Calculated properties

When a neutral vacancy on the Ta sublattice in Ti2TaRu4Al (space group R3m) (32-site supercell) is calculated with GAM, the N(E) within ~0.4 eV of E_F is 0.569 states/eV per atom.
We ran MS0 on a neutral vacancy on the Ca sublattice (3-fold site) in Ca2BN (space group C2/m) (24-site supercell) and found that its N(E) within ~0.4 eV of E_F is 0.307 states/eV per atom.
When a Hf dopant on a Zr site in Zr2Zn3Al3 (space group Pmmm) (1 out of 8) is calculated with HISS, the N(E) within ~0.4 eV of E_F is 0.232 states/eV per atom.
We ran PBEsol on a Nb dopant on a Ni site in Ni2In3 (space group P-3m1) (1 out of 12) and found that its N(E) within ~0.4 eV of E_F is 0.443 states/eV per atom.
We ran PBEsol on a Ga dopant on an Al site in Pt7Al (space group Fm-3m) (1 out of 4) and found that its N(E) within ~0.4 eV of E_F is 0.977 states/eV per atom.
When Ba7Bi3O2 (space group I4/mmm) is calculated with r²SCAN+SOC, the N(E) within ~0.4 eV of E_F is 0.467 states/eV per atom.
When Zr3Pt4Si4 (space group C2/m) is calculated with r²SCAN+SOC, the N(E) within ~0.4 eV of E_F is 0.307 states/eV per atom.
When a neutral La-on-Hf antisite in LaHfRh2 (space group P4/mmm) (32-site supercell) is calculated with HISS, the N(E) within ~0.4 eV of E_F is 0.604 states/eV per atom.
We ran vdW-DF3-opt1 on Pd5S2 (space group P-1) and found that its N(E) within ~0.4 eV of E_F is 0.612 states/eV per atom.
We ran HSE06 on Bi substituting for Sn (next to 3 Ag and 6 Lu) in LuAgSn (space group P31m) (1 in 9) and found that its N(E) within ~0.4 eV of E_F is 0.182 states/eV per atom.
We ran optB88-vdW on a neutral La vacancy in La2ScPt3Si4 (space group P-4m2) (30-atom cell) and found that its N(E) within ~0.4 eV of E_F is 0.493 states/eV per atom.
We ran r²SCAN on a P dopant on a Te site (next to 4 Ag and 2 Bi) in Ag3BiTe4 (space group C2/m) (1 out of 12) and found that its N(E) within ~0.4 eV of E_F is 0.443 states/eV per atom.
When Mg substituting for Ca in CaRh2 (space group Fd-3m) (1 in 8) is calculated with r²SCAN, the N(E) within ~0.4 eV of E_F is 0.860 states/eV per atom.
We ran r²SCAN on a Pd dopant on a Si site in 1T-SiTe2 (1 out of 9) and found that its N(E) within ~0.4 eV of E_F is 0.317 states/eV per atom.
When Mg3ScPt12 (space group P4/mmm) is calculated with r²SCAN, the N(E) within ~0.4 eV of E_F is 0.728 states/eV per atom.
We ran r²SCAN+rVV10+SOC on Nb2PtGa3 (space group P63/mmc) and found that its N(E) within ~0.4 eV of E_F is 0.366 states/eV per atom.
We ran PBEsol on Cd substituting for Mg in Sr2MgAg (space group Fm-3m) (1 in 8) and found that its N(E) within ~0.4 eV of E_F is 0.783 states/eV per atom.
We ran r²SCAN+rVV10 on a Ti dopant on a Ni site in beta1-Ni3Si (1 out of 24) and found that its N(E) within ~0.4 eV of E_F is 0.567 states/eV per atom.
We ran LDA on Mn2Fe4Ga2C (space group P4/mmm) and found that its N(E) within ~0.4 eV of E_F is 0.826 states/eV per atom, its spin polarisation of the electronic states near the Fermi level is -36.82 % and its maximum spin magnetic moment on a single atom is 2.144 Bohr magnetons.
When a Sn dopant on an In site in Mg8Ag2In (space group Imm2) (1 out of 4) is calculated with HSE06, the N(E) within ~0.4 eV of E_F is 0.287 states/eV per atom.
We ran rVV10 on a Bi dopant on a Sn site (next to 3 S and 3 Se) in NbSn4S8Se2 (space group P-3m1) (1 out of 16) and found that its N(E) within ~0.4 eV of E_F is 0.262 states/eV per atom.
We ran HSE06 on a Bi dopant on a Te site in Zr2N2Te (space group P63/mmc) (1 out of 6) and found that its N(E) within ~0.4 eV of E_F is 0.108 states/eV per atom.
When La2YSn (space group P4/mmm) is calculated with r²SCAN+SOC, the N(E) within ~0.4 eV of E_F is 1.169 states/eV per atom.
When TiCo2Al5 (space group I4/mmm) is calculated with r²SCAN, the N(E) within ~0.4 eV of E_F is 0.432 states/eV per atom.
When TaAl7 (space group Fm-3m) is calculated with PBEsol, the N(E) within ~0.4 eV of E_F is 0.614 states/eV per atom.
We ran PBEsol on Hf2TiGe2 (space group C2/m) and found that its N(E) within ~0.4 eV of E_F is 0.676 states/eV per atom.
When an In dopant on an Ag site in Pd2AgSe4 (space group I41/amd) (1 out of 4) is calculated with LDA, the N(E) within ~0.4 eV of E_F is 0.510 states/eV per atom.
When ordered Sn0.5Ge0.25Si0.25 (space group Pm) is calculated with r²SCAN, the N(E) within ~0.4 eV of E_F is 0.063 states/eV per atom.
When 2H-NbS2 is calculated with r²SCAN+rVV10+SOC, the N(E) within ~0.4 eV of E_F is 0.686 states/eV per atom.
We ran r²SCAN+D3(BJ) on ordered HfSe1.5Te0.5 (space group C2/m) and found that its N(E) within ~0.4 eV of E_F is 0.124 states/eV per atom.
We ran r²SCAN+SOC on Sc4InSeS2 (space group P2/m) and found that its N(E) within ~0.4 eV of E_F is 0.465 states/eV per atom.
When Sr2Pd3InSn4 (space group P-4m2) is calculated with TM, the N(E) within ~0.4 eV of E_F is 0.439 states/eV per atom.